{"compound": "restructured a-Si3N4 with NH2 and NH groups after adsorption of 6.9 HF molecules per nm²", "system": "removal of one surface atom as NH3(g), 1.16 nm² cell", "method": "RPBE//r2SCAN+rVV10", "remark": "not checked against measurements; a rebuilt layer, which a real surface needn't reach; an upper bound; one patch of a glass that a learned potential made; the starting surface has a lower form", "removal energy (at the easiest site found, with any ligands taken from the surface) [eV]": 0.19}
{"compound": "reconstructed C54 TiSi2(001) slab with 11.5 S per nm² adsorbed", "system": "removal of one surface atom as Ti(g), 1.57 nm² cell", "method": "RPBE//r2SCAN+rVV10", "remark": "not checked against measurements; a rebuilt layer, which a real surface needn't reach; an upper bound", "removal energy (at the easiest site found, with any ligands taken from the surface) [eV]": 6.67}
{"compound": "clean Cu(100) surface after uptake of 1.0 F atoms/nm²", "system": "removal of one surface atom as CuF(g), 1.01 nm² cell", "method": "r2SCAN+rVV10", "remark": "not checked against measurements; an upper bound", "removal energy (at the easiest site found, with any ligands taken from the surface) [eV]": 4.55}
{"compound": "otherwise bare amorphous InGaZnO4 slab carrying 6.0 adsorbed HCl per nm²", "system": "removal of one surface atom as InCl3(g), 1.16 nm² cell", "method": "RPBE//r2SCAN+rVV10", "remark": "not checked against measurements; a rebuilt layer, which a real surface needn't reach; an upper bound; one patch of a glass that a learned potential made", "removal energy (at the easiest site found, with any ligands taken from the surface) [eV]": 2.26}
{"compound": "initially bare Si0.5Ge0.5(100), with buckled dimers (p(2×2)), after adsorbing 4.9 H per nm²", "system": "removal of one surface atom as SiH4(g), 1.23 nm² cell", "method": "r2SCAN+rVV10", "remark": "not checked against measurements; an upper bound; one random arrangement of the alloy", "removal energy (at the easiest site found, with any ligands taken from the surface) [eV]": 4.32}
{"compound": "bare ZrN(100) following hydrogen adsorption, 2.4 × 10¹⁴ cm⁻² H added", "system": "removal of one surface atom as ZrH(g), 0.84 nm² cell", "method": "RPBE//r2SCAN+rVV10", "remark": "not checked against measurements; an upper bound", "removal energy (at the easiest site found, with any ligands taken from the surface) [eV]": 7.61}
{"compound": "fluorinated anatase TiO2(101), with 5.2 terminal F and 5.2 bridging F per nm², after adsorbing 0.9 HF per nm²", "system": "removal of one surface atom as TiF4(g), 1.16 nm² cell", "method": "RPBE//r2SCAN+rVV10", "remark": "not checked against measurements; an upper bound", "removal energy (at the easiest site found, with any ligands taken from the surface) [eV]": 0.16}
{"compound": "initially bare Nb(110), after adsorbing 4.3 I per nm²", "system": "removal of one surface atom as Nb(g), 0.92 nm² cell", "method": "r2SCAN+rVV10", "remark": "not checked against measurements; an upper bound", "removal energy (at the easiest site found, with any ligands taken from the surface) [eV]": 8.01}
{"compound": "germanium (111), monolayer hydrogen-terminated (one H per top Ge atom), after 0.8 H per nm² are replaced by chlorine", "system": "removal of one surface atom as GeCl(g), 1.25 nm² cell", "method": "HSE06//r2SCAN+rVV10", "remark": "not checked against measurements; an upper bound", "removal energy (at the easiest site found, with any ligands taken from the surface) [eV]": 4.81}
{"compound": "tetragonal SrTiO3(001), SrO-ended, hydroxylated and restructured, bearing OH bridged between two Sr as well as lattice OH, with 3.3 HCl nm⁻² adsorbed", "system": "removal of one surface atom as SrCl2(g), 1.21 nm² cell", "method": "r2SCAN+rVV10", "remark": "not checked against measurements; a rebuilt layer, which a real surface needn't reach; an upper bound", "removal energy (at the easiest site found, with any ligands taken from the surface) [eV]": 4.95}
{"compound": "initially bare C-type (bixbyite) Y2O3(111) after 2-for-1 substitution of Br for O at 6.2 O sites per square nanometer", "system": "removal of one surface atom as YBr3(g), 1.94 nm² cell", "method": "rev-vdW-DF2//r2SCAN+rVV10", "remark": "not checked against measurements; a rebuilt layer, which a real surface needn't reach; an upper bound", "removal energy (at the easiest site found, with any ligands taken from the surface) [eV]": 2.34}
{"compound": "initially bare Si(111)-(2×2) adatom–rest-atom surface after adsorption of 7.8 HCl per nm²", "system": "removal of one surface atom as SiCl3(g), 1.53 nm² cell", "method": "HSE06//r2SCAN+rVV10", "remark": "not checked against measurements; a rebuilt layer, which a real surface needn't reach; an upper bound", "removal energy (at the easiest site found, with any ligands taken from the surface) [eV]": 2.14}